Simulation summary

ScCuSi (P6$_3$/mmc, #194) (biaxial ε$_∥$ = +1.6%, (0001) plane) was studied in GGA-PBEsol, where its calculated band gap equals 0.0 eV. Within SevenNet-l3i5 (machine-learned potential), HfSc$_3$In$_4$ (I4/mmm, #139) is found to have an elastic constant C44 of 33.63 GPa, a Poisson's ratio (Hill average) of 0.338, a longitudinal speed of sound in a polycrystal of 3.973 km/s, a transverse speed of sound in a polycrystal of 1.964 km/s and an elastic Debye temperature of 233.0 K. Within GGA-PBEsol, Sr$_2$Pd (I4/mcm, #140) (remark: without LO-TO splitting) is found to have a highest zone-center phonon frequency of 135 cm-1. Within optB88-vdW, ordered Ca$_4$NPTe$_{0.5}$Se$_{0.5}$ (Amm2, #38) (remark: doubtful: it includes the strain energy of another functional's geometry) is found to have an energy of mixing from Ca4NPTe and Ca4NPSe in the Cmcm structure of 2.547 meV/atom. LaBi2O4Br (P4/mmm) was studied in WC, where its volume equals 18 Å³/atom. Within GGA-PBEsol, Cd2HfSnO6 (R3) (-3% biaxial strain in the (0001) plane) is found to have a volume of 12 Å³/atom. Within GGA-PBEsol, BaMgZnAl (F-43m) (at 1.5 GPa) is found to have a calculated band gap of 0.0 eV. Within vdW-DF2, B2 YCd (Pm-3m) is found to have a calculated band gap of 0.0 eV.